Relaxed structures from a DFT study of As on Ga's site next to O on As's site in GaAs (F-43m)

They can include metastable forms, forms that only their symmetry keeps from distorting, and reference structures, such as a clean host or a free molecule. Many lattices were held, and may come from another functional. Learned potentials proposed many of the starting structures, and made any amorphous part.

A supercell with the defect (108 As, 107 Ga and 1 O atoms, charge -1), relaxed in r2SCAN:
216
Lattice="0 0 -17.0037 17.0042 0 0 0 -17.0043 0" pbc="T T T"
Ga 11.343 -5.665 -16.999
Ga 2.799 -2.794 -16.965
Ga 11.313 -0.017 -16.986
Ga 14.215 -2.791 -16.907
As 15.546 -12.881 -15.758
As 1.482 -15.559 -15.704
As 7.088 -15.586 -15.587
As 12.776 -15.639 -15.607
As 9.922 -12.757 -15.586
As 4.301 -12.715 -15.57
As 1.409 -9.924 -15.592
As 7.096 -9.908 -15.585
As 12.755 -9.925 -15.597
As 4.245 -7.084 -15.588
As 9.923 -7.086 -15.587
As 15.588 -7.082 -15.589
As 7.082 -4.255 -15.588
As 12.751 -4.254 -15.582
As 1.392 -4.236 -15.565
As 4.269 -1.415 -15.589
As 9.904 -1.429 -15.575
As 15.692 -1.375 -15.628
Ga 16.975 -14.211 -14.268
Ga 14.185 -11.417 -14.262
Ga 5.674 -14.173 -14.165
Ga 11.367 -14.191 -14.201
Ga 2.829 -11.334 -14.175
Ga 8.505 -11.341 -14.17
Ga 5.665 -8.501 -14.172
Ga 11.342 -8.51 -14.169
Ga 17.002 -8.508 -14.174
Ga 2.825 -5.662 -14.175
Ga 8.503 -5.672 -14.17
Ga 14.165 -5.672 -14.164
Ga 5.672 -2.839 -14.166
Ga 11.339 -2.842 -14.162
Ga 16.915 -2.841 -14.162
Ga 14.215 -0.097 -14.213
Ga 2.799 -0.039 -14.211
Ga 8.5 -0.001 -14.166
As 4.214 -15.593 -12.789
As 9.932 -15.588 -12.765
As 15.587 -15.612 -12.796
As 1.39 -12.785 -12.812
As 12.768 -12.768 -12.776
As 15.576 -9.963 -12.802
As 4.247 -9.919 -12.752
As 9.922 -9.924 -12.752
As 1.412 -7.087 -12.752
As 7.083 -7.087 -12.753
As 4.248 -4.251 -12.753
As 1.392 -1.437 -12.768
As 7.082 -1.417 -12.75
As 12.751 -1.421 -12.75
As 7.088 -12.755 -12.748
As 12.753 -7.095 -12.749
As 9.916 -4.255 -12.749
As 15.577 -4.291 -12.713
Ga 0 -17.002 -11.351
Ga 2.812 -14.172 -11.36
Ga 14.191 -14.186 -11.362
Ga 16.999 -11.357 -11.364
Ga 5.643 0.001 -11.357
Ga 8.52 -14.169 -11.344
Ga 5.664 -11.338 -11.336
Ga 11.353 -11.344 -11.347
Ga 2.829 -8.503 -11.335
Ga 8.504 -8.504 -11.337
Ga 14.177 -8.528 -11.348
Ga 5.666 -5.668 -11.336
Ga 11.339 -5.671 -11.333
Ga 16.998 -5.699 -11.304
Ga 2.824 -2.829 -11.342
Ga 8.503 -2.834 -11.332
Ga 14.165 -2.84 -11.332
Ga 11.343 -0.005 -11.339
As 1.412 -15.587 -9.923
As 7.08 -15.588 -9.95
As 12.763 -15.586 -9.927
As 4.236 -12.756 -9.932
As 9.934 -12.755 -9.92
As 15.588 -12.759 -9.926
As 1.407 -9.928 -9.929
As 7.085 -9.919 -9.921
As 12.761 -9.928 -9.916
As 4.248 -7.085 -9.919
As 9.919 -7.086 -9.918
As 15.584 -7.119 -9.884
As 1.412 -4.252 -9.917
As 7.083 -4.251 -9.917
As 12.753 -4.254 -9.909
As 4.244 -1.416 -9.92
As 9.923 -1.417 -9.918
As 15.588 -1.415 -9.922
Ga 2.828 -17.001 -8.501
Ga 8.498 -17.001 -8.522
Ga 14.178 -16.997 -8.499
Ga 5.668 -14.173 -8.526
Ga 11.359 -14.169 -8.495
Ga 17.001 -14.175 -8.496
Ga 2.822 -11.337 -8.503
Ga 8.511 -11.335 -8.509
Ga 14.18 -11.343 -8.489
Ga 5.667 -8.501 -8.503
Ga 11.343 -8.501 -8.504
Ga 16.998 -8.545 -8.459
Ga 2.829 -5.669 -8.501
Ga 8.504 -5.667 -8.5
Ga 14.176 -5.655 -8.475
Ga 5.665 -2.832 -8.503
Ga 11.342 -2.834 -8.494
Ga 17.002 -2.83 -8.496
As 4.26 -15.584 -7.098
As 9.911 -15.583 -7.103
As 15.587 -15.584 -7.072
As 1.412 -12.754 -7.079
As 12.779 -12.762 -7.063
As 7.078 -12.748 -7.104
As 4.245 -9.915 -7.089
As 9.925 -9.916 -7.088
As 1.407 -7.075 -7.076
As 7.085 -7.083 -7.085
As 12.76 -7.088 -7.077
As 4.247 -4.251 -7.085
As 9.922 -4.252 -7.08
As 1.408 -1.41 -7.079
As 7.096 -1.418 -7.096
As 12.756 -1.406 -7.08
As 15.606 -9.983 -7.021
As 15.576 -4.202 -7.041
Ga 5.69 -16.997 -5.693
Ga 2.845 -14.162 -5.681
Ga 8.493 -14.164 -5.691
Ga 5.669 -11.329 -5.676
Ga 11.35 -11.332 -5.672
Ga 2.822 -8.501 -5.667
Ga 8.511 -8.495 -5.669
Ga 14.18 -8.515 -5.661
Ga 5.664 -5.668 -5.667
Ga 11.353 -5.657 -5.66
Ga 2.829 -2.828 -5.67
Ga 8.505 -2.834 -5.663
Ga 11.315 0.001 -5.683
Ga 0.013 -16.985 -5.64
Ga 14.209 -14.155 -5.606
Ga 16.986 -11.452 -5.552
Ga 16.999 -5.64 -5.648
Ga 14.185 -2.741 -5.587
As 1.452 -15.575 -4.263
As 7.094 -15.583 -4.263
As 12.687 -15.551 -4.283
As 4.26 -12.744 -4.26
As 9.882 -12.724 -4.28
As 1.412 -9.925 -4.25
As 7.078 -9.902 -4.257
As 4.301 -1.434 -4.288
As 12.779 -9.941 -4.243
As 4.236 -7.072 -4.249
As 9.934 -7.084 -4.249
As 15.588 -7.078 -4.245
As 7.088 -4.257 -4.249
As 1.39 -4.192 -4.219
As 12.767 -4.228 -4.237
As 9.922 -1.418 -4.247
As 15.684 -12.95 -4.054
As 15.546 -1.245 -4.122
Ga 2.914 -16.985 -2.918
Ga 11.284 -14.137 -2.867
Ga 8.504 -17 -2.836
Ga 5.688 -14.156 -2.849
Ga 14.209 -11.398 -2.849
Ga 2.845 -11.324 -2.842
Ga 8.493 -11.314 -2.84
Ga 5.666 -8.482 -2.834
Ga 11.36 -8.509 -2.836
Ga 17.001 -8.508 -2.829
Ga 8.518 -5.663 -2.833
Ga 2.812 -5.644 -2.832
Ga 14.191 -5.642 -2.818
Ga 5.674 -2.839 -2.831
Ga 11.367 -2.803 -2.813
Ga 16.975 -2.735 -2.794
Ga 14.06 -16.756 -2.671
Ga 0.067 -14.576 -2.428
O 14.8 -15.343 -1.66
As 12.687 -12.721 -1.453
As 4.278 -15.566 -1.438
As 9.916 -15.586 -1.419
As 1.45 -12.741 -1.429
As 7.094 -12.742 -1.422
As 4.26 -9.907 -1.42
As 9.912 -9.902 -1.422
As 15.587 -9.932 -1.42
As 1.412 -7.081 -1.417
As 7.081 -7.065 -1.418
As 12.763 -7.077 -1.418
As 4.214 -4.216 -1.412
As 9.932 -4.24 -1.417
As 15.587 -4.208 -1.392
As 7.088 -1.417 -1.418
As 12.775 -1.398 -1.363
As 1.482 -1.299 -1.444
As 0.046 -16.465 -0.539
Ga 14.06 -14.332 -0.248
Ga 5.674 -16.991 -0.014
Ga 8.504 -14.168 -0.004
Ga 2.914 -14.085 -0.019
Ga 0.014 -11.363 -0.018
Ga 5.691 -11.311 -0.008
Ga 11.315 -11.322 -0.001
Ga 2.828 -8.503 -0.003
Ga 8.5 -8.486 -0.001
Ga 14.178 -8.505 -0.007
Ga 0 -5.652 -0.002
Ga 5.645 -5.65 -0.005
Ga 8.5 -2.838 0.001
